Computed values

ZrHf3CN2 (space group I4mm, no. 107), on the lattice of Hf3NbCN2 by r2SCAN => room-temperature resistivity 35.5 micro-ohm cm
LaIr (space group Cmcm) by PBEsol => room-temperature resistivity 31.8 micro-ohm cm
Zr2Hf2CN (space group Cmmm, no. 65) by PBEsol => room-temperature resistivity 24.3 micro-ohm cm
Zn2NiCo (space group P4/mmm, no. 123) by PBEsol => room-temperature resistivity 5.6 micro-ohm cm
Cd5Ag (space group P-6m2) by PBEsol => room-temperature resistivity 6.0 micro-ohm cm
PdRh2 (space group I4/mmm) by PBEsol => room-temperature resistivity 9.6 micro-ohm cm
Cu2Ag (space group I4/mmm, no. 139) by PBEsol => room-temperature resistivity 2.4 micro-ohm cm
IrPdLaGe2 (space group I-4m2, no. 119) by PBEsol => room-temperature resistivity 67.9 micro-ohm cm
CuLaP (space group I41md, no. 109), on the lattice of LaRhP by r2SCAN => room-temperature resistivity 98.3 micro-ohm cm
WTiN2 (space group Pmmn, no. 59) by PBEsol => room-temperature resistivity 24.1 micro-ohm cm
In3P2As (space group P-3m1, no. 164), -1% uniaxial strain along [0001] by PBEsol => room-temperature resistivity 28.2 micro-ohm cm
AlZn2MgCa (space group I-4m2, no. 119) by r2SCAN => room-temperature resistivity 10.5 micro-ohm cm